| crystal | symmetry | case | functional | remark | hole mass (harmonic mean over directions) [m_e] |
|---|---|---|---|---|---|
| Ag6GeMoS8 | Pm, no. 6 | - | r²SCAN+rVV10 | doubtful | 0.762 |
| anatase HfO2 | - | - | DFT (PBE) | doubtful | 1.121 |
| InScN2 | P4/mmm, no. 123 | [001] axis strained uniaxially by -0.75% | DFT (PBE) | doubtful | 0.611 |
| ZrHfIn4Si2O14 | Cm, no. 8 | - | DFT-LDA | - | 2.557 |
| SnZnO3 | R3c, no. 161 | - | TASK | - | 2.292 |
| SnTi2SrBa2O9 | Cmmm, no. 65 | - | PBE+rVV10L | doubtful | 1.171 |
| InCl3 | - | free-standing 2D crystal | DFT (PBE) | doubtful | 2.374 |
| AlH3 | R-3c, no. 167 | -2.4% (0001) biaxial strain, out-of-plane dimension fixed | DFT (PBEsol) | doubtful | 1.194 |